Relaxed structures from a DFT study of Ga on As's site at the Ga core of the perfect 60° dislocation in GaAs (F-43m)

They can include metastable forms and reference structures, such as a clean host or a free molecule. Learned potentials proposed many of the starting structures, and made any amorphous part.

The defect in the dipole's cell (As287Ga289, net moment 0.7 μB), relaxed in r2SCAN:
576
Lattice="18.9511 -19.7375 -0.8986 22.6495 19.7375 0.508 0 0 16.0337" pbc="T T T"
As 24.817 -0.432 -0.239
As 22.999 -3.709 0.003
Ga 18.334 -2.879 -0.008
Ga 25.306 -2.879 -0.014
Ga 23.181 -6.174 0.136
As 16.095 -3.752 0.082
As 20.643 -16.862 0.211
Ga 23.022 -16.027 0.206
As 23.186 -13.563 0.236
As 25.602 -10.284 0.23
Ga 20.929 -9.453 0.221
As 20.872 -6.992 0.16
As 27.975 -6.936 0.204
Ga 16.268 -6.193 0.221
Ga 30.422 -3.406 0.171
Ga 16.127 -16.032 0.268
As 16.279 -13.579 0.329
Ga 25.55 -12.769 0.251
Ga 18.582 -12.74 0.266
As 18.624 -10.284 0.267
Ga 27.944 -9.434 0.271
Ga 30.305 -5.904 0.313
Ga 14.07 -9.482 0.386
As 14.012 -7.059 0.389
Ga 11.644 -3.015 0.412
As 11.137 -0.641 0.384
As 11.785 -10.29 0.513
Ga 32.804 -2.717 0.518
Ga 9.476 -6.368 0.621
As 7.163 -7.049 0.726
As 9.471 -3.986 0.747
As 40.428 -0.436 0.665
As 33.564 -0.315 0.741
Ga 35.927 0.459 0.697
As 36.471 2.877 0.841
Ga 5.172 -2.854 0.877
Ga 1.195 0.44 1.048
Ga 32.137 3.966 1.007
Ga 34.443 7.041 0.962
As 5.71 -0.438 1.074
Ga 8.135 0.336 1.068
As 8.822 2.746 1.138
As 29.903 3.1 1.147
As 32.13 6.356 1.063
Ga 27.564 7.074 1.242
Ga 29.815 10.281 1.165
Ga 11.358 3.458 1.266
As 11.316 6.005 1.251
Ga 13.654 6.929 1.328
As 13.659 9.443 1.28
As 27.523 9.495 1.259
Ga 25.332 13.59 1.341
Ga 25.444 3.748 1.413
As 18.405 6.153 1.409
As 25.312 6.193 1.355
Ga 20.711 6.984 1.405
As 20.669 9.445 1.378
Ga 16 10.278 1.352
Ga 22.972 10.284 1.353
As 23.029 12.741 1.382
As 16.064 12.763 1.358
Ga 18.42 13.56 1.399
As 25.507 16.043 1.422
As 14.444 -0.54 1.544
As 16.253 2.835 1.463
As 23.21 2.861 1.504
Ga 18.556 3.688 1.492
As 18.628 16.025 1.46
Ga 20.994 16.863 1.466
As 21.361 -0.439 1.746
Ga 16.675 0.388 1.666
Ga 23.621 0.419 1.723
As 28.25 -0.344 1.756
As 19.512 -3.716 2.02
Ga 21.79 -2.882 1.979
Ga 30.28 0.872 2.04
As 26.555 -3.669 2.053
Ga 14.931 -2.924 2.067
Ga 28.879 -2.777 2.087
Ga 19.535 -16.025 2.223
Ga 22.039 -12.736 2.241
As 22.091 -10.271 2.229
Ga 24.422 -9.457 2.221
As 17.42 -7.013 2.226
As 24.385 -6.982 2.158
Ga 19.7 -6.171 2.156
Ga 26.719 -6.152 2.166
As 17.202 -16.885 2.261
As 19.709 -13.566 2.264
Ga 15.181 -12.731 2.346
As 29.123 -10.318 2.292
Ga 17.484 -9.46 2.276
As 31.49 -6.92 2.306
As 15.2 -10.295 2.376
Ga 12.872 -6.264 2.41
As 12.748 -3.852 2.396
Ga 10.64 -9.521 2.54
Ga 33.853 -6.112 2.459
As 34.05 -3.625 2.487
As 10.614 -7.123 2.598
Ga 36.458 -2.87 2.579
As 36.983 -0.432 2.688
Ga 39.352 0.416 2.681
Ga 6.075 -6.206 2.755
Ga 8.461 -3.091 2.792
Ga 32.593 0.72 2.759
As 6.16 -3.775 2.857
Ga 35.46 3.787 2.862
As 35.54 6.211 2.946
As 2.272 -0.413 3.047
As 33.169 3.083 2.982
As 9.047 -0.724 3.095
Ga 4.649 0.438 3.076
As 5.204 2.864 3.107
Ga 7.653 3.623 3.137
Ga 30.996 7.114 3.09
As 30.965 9.516 3.148
Ga 28.765 3.897 3.166
As 7.76 6.112 3.161
As 28.718 6.307 3.229
Ga 10.14 6.897 3.235
As 12.668 2.708 3.309
As 24.112 9.459 3.349
Ga 12.5 10.315 3.275
Ga 26.394 10.306 3.279
As 26.427 12.742 3.329
Ga 13.146 0.241 3.426
As 26.594 2.922 3.425
Ga 14.989 3.639 3.424
As 14.88 6.122 3.357
As 21.882 6.16 3.414
Ga 17.206 6.969 3.4
Ga 24.16 7.009 3.363
As 17.18 9.445 3.364
Ga 19.507 10.266 3.382
As 19.573 12.732 3.4
Ga 21.9 13.567 3.395
Ga 24.434 16.891 3.441
As 19.766 2.858 3.522
Ga 22.041 3.703 3.493
As 22.102 16.026 3.461
As 17.897 -0.444 3.718
Ga 20.16 0.411 3.711
Ga 27.039 0.505 3.72
As 24.82 -0.434 3.773
As 22.999 -3.711 4.018
Ga 18.334 -2.878 4.002
Ga 25.304 -2.874 4.023
Ga 23.183 -6.176 4.145
As 16.095 -3.752 4.091
As 20.646 -16.86 4.22
Ga 23.025 -16.024 4.215
As 23.191 -13.558 4.245
As 25.61 -10.274 4.237
Ga 20.928 -9.454 4.23
As 20.873 -6.993 4.169
As 27.965 -6.92 4.207
Ga 16.269 -6.193 4.23
As 30.356 -3.45 4.173
Ga 16.12 -16.039 4.276
As 16.276 -13.583 4.337
Ga 25.556 -12.763 4.259
Ga 18.579 -12.742 4.274
As 18.623 -10.286 4.276
Ga 27.959 -9.436 4.274
Ga 30.322 -6.007 4.269
Ga 14.07 -9.481 4.395
As 14.012 -7.058 4.397
Ga 11.644 -3.015 4.419
As 11.137 -0.642 4.39
As 11.785 -10.289 4.522
Ga 32.905 -2.756 4.484
Ga 9.476 -6.368 4.629
As 7.163 -7.049 4.735
As 40.434 -0.435 4.676
As 33.504 -0.322 4.739
Ga 35.912 0.438 4.698
As 9.471 -3.986 4.755
As 36.46 2.865 4.848
Ga 5.172 -2.854 4.886
Ga 32.139 3.967 5.016
Ga 34.444 7.042 4.971
As 5.709 -0.438 5.083
Ga 8.133 0.335 5.077
Ga 1.199 0.441 5.059
As 8.822 2.745 5.147
As 32.131 6.357 5.072
As 29.903 3.109 5.157
Ga 27.564 7.074 5.25
Ga 29.815 10.28 5.174
Ga 11.358 3.456 5.274
As 11.317 6.003 5.26
Ga 13.656 6.919 5.343
As 13.665 9.431 5.295
As 27.523 9.495 5.267
Ga 25.332 13.59 5.35
Ga 25.447 3.745 5.426
As 18.405 6.153 5.418
As 25.313 6.191 5.364
Ga 20.711 6.983 5.413
As 20.67 9.445 5.386
Ga 16.004 10.272 5.362
Ga 22.972 10.284 5.36
As 23.029 12.741 5.39
As 16.07 12.76 5.365
Ga 18.427 13.558 5.41
As 25.507 16.042 5.43
As 16.253 2.835 5.471
As 23.211 2.859 5.513
Ga 18.555 3.687 5.5
As 18.639 16.022 5.473
Ga 21.004 16.863 5.479
As 14.444 -0.54 5.552
Ga 16.674 0.388 5.675
Ga 23.623 0.418 5.738
As 21.363 -0.44 5.756
As 28.274 -0.361 5.771
As 19.513 -3.716 6.03
Ga 21.791 -2.882 5.994
As 26.603 -3.66 6.062
Ga 14.929 -2.924 6.076
Ga 28.954 -2.779 6.108
Ga 30.272 0.897 6.071
Ga 19.535 -16.024 6.231
Ga 22.041 -12.733 6.249
As 22.095 -10.268 6.237
Ga 24.427 -9.453 6.231
As 17.42 -7.013 6.235
As 24.392 -6.976 6.167
Ga 19.7 -6.172 6.165
Ga 26.725 -6.142 6.187
As 17.199 -16.884 6.269
As 19.71 -13.564 6.272
As 29.121 -10.316 6.302
Ga 17.484 -9.46 6.284
As 31.483 -6.89 6.322
Ga 15.181 -12.731 6.355
As 15.2 -10.296 6.384
Ga 12.871 -6.264 6.418
As 12.746 -3.851 6.404
Ga 10.64 -9.521 6.549
Ga 33.861 -6.125 6.464
As 34.023 -3.639 6.516
As 10.614 -7.123 6.607
Ga 36.457 -2.867 6.578
As 36.97 -0.432 6.696
Ga 39.35 0.418 6.686
Ga 6.075 -6.206 6.763
Ga 8.462 -3.091 6.8
Ga 32.576 0.722 6.788
As 6.162 -3.775 6.865
Ga 35.461 3.785 6.87
As 33.17 3.082 6.99
As 35.539 6.209 6.955
As 9.048 -0.725 7.102
As 2.274 -0.413 7.058
Ga 4.65 0.439 7.086
As 5.205 2.865 7.116
Ga 7.654 3.624 7.146
Ga 30.997 7.114 7.099
Ga 28.764 3.902 7.178
As 7.761 6.115 7.17
As 28.718 6.31 7.238
Ga 10.142 6.895 7.242
As 30.965 9.516 7.156
As 12.669 2.708 7.317
Ga 12.494 10.319 7.271
Ga 26.395 10.305 7.287
As 26.428 12.742 7.337
Ga 13.145 0.24 7.435
As 26.599 2.91 7.432
Ga 14.99 3.636 7.435
As 14.882 6.118 7.369
As 21.883 6.159 7.421
Ga 17.208 6.967 7.409
Ga 24.16 7.011 7.37
As 17.183 9.443 7.375
As 24.113 9.46 7.356
Ga 19.51 10.264 7.392
As 19.576 12.729 7.411
Ga 21.903 13.566 7.405
As 19.765 2.858 7.529
Ga 22.041 3.702 7.502
As 22.106 16.024 7.474
Ga 24.437 16.891 7.451
As 17.896 -0.444 7.725
Ga 20.159 0.411 7.719
Ga 27.052 0.49 7.733
As 24.825 -0.435 7.784
As 23.017 -3.708 8.024
Ga 18.331 -2.878 8.01
Ga 25.33 -2.873 8.031
As 16.093 -3.752 8.098
As 20.644 -16.859 8.228
Ga 23.025 -16.024 8.224
As 25.61 -10.272 8.247
Ga 20.931 -9.452 8.239
As 20.876 -6.991 8.177
As 27.962 -6.918 8.224
Ga 16.268 -6.194 8.238
Ga 23.187 -6.172 8.156
As 30.342 -3.437 8.207
Ga 16.12 -16.039 8.285
As 16.276 -13.583 8.345
As 23.191 -13.557 8.253
Ga 25.556 -12.762 8.268
Ga 18.58 -12.742 8.283
As 18.625 -10.285 8.284
Ga 27.959 -9.436 8.288
Ga 30.309 -5.993 8.296
Ga 14.069 -9.482 8.403
As 14.011 -7.059 8.405
Ga 11.644 -3.015 8.428
As 11.138 -0.642 8.4
As 11.785 -10.29 8.53
Ga 32.882 -2.748 8.514
Ga 9.476 -6.368 8.638
As 7.163 -7.049 8.743
As 40.426 -0.435 8.684
Ga 35.91 0.438 8.713
As 9.471 -3.986 8.763
As 33.501 -0.321 8.756
Ga 5.175 -2.854 8.894
As 36.459 2.865 8.857
Ga 32.139 3.965 9.026
Ga 34.444 7.041 8.979
As 5.713 -0.438 9.091
Ga 8.136 0.335 9.085
Ga 1.196 0.442 9.066
As 32.131 6.355 9.08
As 8.823 2.747 9.155
As 29.902 3.109 9.166
Ga 29.815 10.281 9.182
Ga 11.359 3.456 9.283
As 11.316 6.005 9.269
Ga 13.654 6.926 9.347
Ga 27.564 7.074 9.26
As 13.659 9.446 9.299
As 27.523 9.495 9.276
Ga 25.445 3.747 9.426
As 18.407 6.151 9.427
As 25.312 6.192 9.368
Ga 20.712 6.982 9.421
As 20.672 9.443 9.395
Ga 16.004 10.272 9.369
Ga 22.974 10.282 9.369
As 23.031 12.739 9.399
As 16.067 12.759 9.377
Ga 18.425 13.557 9.417
Ga 25.334 13.589 9.358
As 25.511 16.041 9.439
As 16.254 2.833 9.48
As 23.211 2.859 9.519
Ga 18.556 3.686 9.509
As 18.625 16.022 9.48
Ga 20.997 16.863 9.485
As 14.444 -0.54 9.56
Ga 16.676 0.386 9.683
Ga 23.62 0.418 9.746
As 21.36 -0.44 9.761
As 28.269 -0.36 9.793
As 19.513 -3.716 10.033
Ga 21.792 -2.882 9.996
As 26.607 -3.654 10.083
Ga 14.929 -2.925 10.084
Ga 30.267 0.897 10.086
Ga 19.534 -16.024 10.239
As 22.095 -10.267 10.246
Ga 24.428 -9.45 10.242
As 17.421 -7.013 10.242
As 24.393 -6.974 10.178
Ga 19.701 -6.171 10.173
Ga 26.725 -6.135 10.21
Ga 28.962 -2.777 10.16
As 17.198 -16.885 10.278
As 19.71 -13.564 10.28
Ga 22.041 -12.733 10.258
As 29.121 -10.313 10.315
Ga 17.484 -9.46 10.292
As 31.476 -6.881 10.341
Ga 15.18 -12.732 10.363
As 15.2 -10.296 10.392
Ga 12.871 -6.264 10.427
As 12.746 -3.852 10.413
Ga 33.856 -6.121 10.478
As 34.014 -3.637 10.533
Ga 10.64 -9.521 10.557
As 10.614 -7.123 10.615
Ga 36.45 -2.867 10.591
As 36.966 -0.432 10.71
Ga 39.346 0.417 10.697
Ga 6.076 -6.206 10.771
Ga 8.463 -3.091 10.809
Ga 32.569 0.721 10.809
As 6.162 -3.776 10.874
Ga 35.46 3.785 10.881
As 33.17 3.081 11
As 35.539 6.209 10.963
As 9.048 -0.725 11.111
As 2.275 -0.413 11.063
Ga 4.651 0.439 11.092
As 5.206 2.866 11.124
Ga 30.997 7.115 11.107
Ga 7.654 3.625 11.154
Ga 28.766 3.901 11.191
As 7.762 6.116 11.179
As 28.719 6.31 11.247
As 30.965 9.517 11.164
As 12.669 2.708 11.326
Ga 10.142 6.897 11.252
Ga 12.491 10.326 11.283
Ga 26.395 10.306 11.297
As 26.428 12.742 11.347
Ga 13.146 0.24 11.443
As 26.592 2.929 11.434
Ga 14.99 3.637 11.441
As 14.881 6.121 11.373
As 21.883 6.159 11.43
Ga 17.207 6.967 11.417
Ga 24.161 7.009 11.378
As 17.182 9.444 11.382
As 24.113 9.458 11.366
Ga 19.509 10.264 11.399
As 19.575 12.729 11.418
Ga 21.902 13.565 11.412
As 19.766 2.857 11.538
Ga 22.042 3.702 11.509
As 22.106 16.024 11.476
Ga 24.438 16.89 11.456
As 17.897 -0.445 11.734
Ga 20.159 0.41 11.726
Ga 27.035 0.519 11.739
As 24.818 -0.431 11.787
As 23.004 -3.707 12.027
Ga 18.333 -2.879 12.016
Ga 25.313 -2.874 12.043
As 16.095 -3.752 12.106
As 20.646 -16.86 12.235
Ga 23.025 -16.024 12.232
Ga 20.929 -9.453 12.247
As 20.874 -6.991 12.185
As 27.963 -6.914 12.24
Ga 16.268 -6.193 12.246
Ga 23.184 -6.171 12.166
Ga 16.118 -16.039 12.295
As 23.191 -13.557 12.262
Ga 25.556 -12.761 12.278
Ga 18.579 -12.742 12.291
As 18.624 -10.286 12.292
As 25.61 -10.271 12.257
Ga 27.958 -9.43 12.302
Ga 30.311 -5.98 12.33
As 30.321 -3.426 12.263
As 16.275 -13.583 12.354
Ga 14.07 -9.481 12.411
As 14.012 -7.058 12.414
Ga 11.644 -3.015 12.437
As 11.138 -0.642 12.408
As 11.786 -10.289 12.538
Ga 32.873 -2.762 12.548
Ga 9.476 -6.368 12.646
As 40.432 -0.435 12.689
Ga 35.903 0.437 12.73
As 7.163 -7.049 12.752
As 9.471 -3.986 12.772
As 33.495 -0.326 12.773
Ga 5.173 -2.854 12.903
As 36.458 2.864 12.867
Ga 32.138 3.968 13.035
Ga 34.444 7.042 12.988
As 5.71 -0.438 13.099
Ga 8.134 0.335 13.093
Ga 1.199 0.441 13.072
As 32.131 6.357 13.088
As 8.823 2.746 13.164
As 29.908 3.098 13.174
Ga 29.815 10.281 13.191
Ga 11.358 3.456 13.291
As 11.316 6.005 13.277
Ga 27.564 7.075 13.268
As 13.66 9.441 13.304
As 27.523 9.495 13.285
Ga 25.444 3.748 13.438
As 18.406 6.152 13.435
As 25.312 6.193 13.379
Ga 13.654 6.924 13.353
Ga 20.712 6.983 13.43
As 20.67 9.445 13.404
Ga 16.002 10.275 13.377
Ga 22.973 10.283 13.377
As 23.029 12.74 13.407
As 16.064 12.762 13.388
Ga 18.423 13.558 13.424
Ga 25.333 13.59 13.366
As 25.507 16.042 13.447
As 16.253 2.835 13.488
As 23.209 2.86 13.529
Ga 18.556 3.687 13.517
As 18.635 16.022 13.483
Ga 21.002 16.863 13.488
As 14.444 -0.54 13.569
Ga 16.676 0.388 13.691
As 21.36 -0.439 13.77
As 28.244 -0.336 13.766
Ga 23.62 0.419 13.75
As 19.511 -3.716 14.042
Ga 21.789 -2.883 14.002
As 26.599 -3.642 14.069
Ga 14.93 -2.924 14.092
Ga 30.261 0.883 14.11
Ga 19.534 -16.024 14.247
As 24.393 -6.974 14.184
Ga 19.699 -6.172 14.18
Ga 26.724 -6.125 14.225
As 17.201 -16.885 14.285
As 19.71 -13.565 14.288
Ga 22.04 -12.734 14.266
As 22.093 -10.268 14.253
As 29.122 -10.315 14.324
Ga 17.484 -9.46 14.301
Ga 24.425 -9.45 14.251
As 17.42 -7.013 14.251
Ga 28.94 -2.714 14.272
Ga 15.181 -12.731 14.372
As 15.2 -10.296 14.401
As 31.472 -6.892 14.364
Ga 12.872 -6.264 14.435
As 12.747 -3.851 14.421
Ga 33.846 -6.106 14.485
Ga 10.64 -9.521 14.565
As 10.614 -7.123 14.624
As 34.034 -3.626 14.562
Ga 36.449 -2.871 14.589
As 36.98 -0.434 14.716
Ga 39.35 0.416 14.7
Ga 6.075 -6.206 14.78
Ga 8.462 -3.091 14.817
Ga 32.575 0.717 14.834
As 6.161 -3.775 14.882
Ga 35.459 3.786 14.89
As 33.169 3.082 15.007
As 35.539 6.21 14.971
As 9.048 -0.725 15.12
As 2.272 -0.414 15.072
Ga 4.649 0.438 15.101
As 5.205 2.865 15.132
Ga 30.997 7.115 15.116
Ga 7.653 3.624 15.162
Ga 28.767 3.899 15.193
As 7.761 6.113 15.187
As 30.965 9.517 15.173
As 12.668 2.709 15.334
As 28.719 6.308 15.254
Ga 10.141 6.899 15.26
Ga 12.494 10.33 15.286
Ga 26.394 10.306 15.305
As 26.593 2.926 15.448
Ga 14.99 3.639 15.449
As 14.88 6.122 15.382
As 21.882 6.161 15.439
Ga 17.206 6.969 15.425
Ga 24.16 7.01 15.388
As 17.18 9.445 15.39
As 24.112 9.459 15.375
Ga 19.507 10.266 15.407
As 19.573 12.732 15.426
As 26.427 12.743 15.355
Ga 21.899 13.566 15.42
Ga 13.145 0.24 15.452
As 19.766 2.858 15.547
Ga 22.041 3.704 15.518
As 22.102 16.025 15.486
Ga 24.434 16.89 15.465
As 17.897 -0.444 15.743
Ga 20.159 0.411 15.735
Ga 27.036 0.51 15.731
